Task: estimate the r2SCAN ΔSCF result for the O$_{i}$-Mo$_{In}$ associate in cubic In$_2$O$_3$ (charge +3, on the In site with 6 O at 2.13 to 2.23 Å, atom: Mo with 7 O at 1.84 to 2.10 Å, part of the defect) (remark: such values missed their lab check, which had only other elements; less sure, as charge may have moved towards the hole).
Answer: Mo 3d XPS chemical shift vs. Mo on the In site (q = +3) 0.04 eV and Mo 3d XPS shift due to final-state effects (referenced to molybdenum substituting for indium in the +3 charge state) -0.08 eV

Task: estimate the PBEsol ΔSCF on HSE06+D3(BJ) geometries result for a Mo atom (bonded to 1 F at 2.20 Å and 5 S at 2.37 to 2.39 Å; bonded to the added F; 3.1 Å into the monolayer MoS2 from the other interface) at an S vacancy with added 2 F (charge 0; 0.8 Å into the monolayer MoS2 from the interface) in a stack of non-crystalline SiO$_2$ on top of a single MoS$_2$ monolayer (remark: atoms' shifts narrowly missed their lab check; one small model of the interface).
Answer: Mo 3d CLS referenced to the mean line inside the monolayer MoS$_2$ without the defect 0.37 eV, initial-state part of the Mo 3d shift (relative to the mean line inside the monolayer MoS2 without the defect) 0.44 eV and final-state (screening) part of the Mo 3d shift (relative to the mean line inside the monolayer MoS2 without the defect) -0.07 eV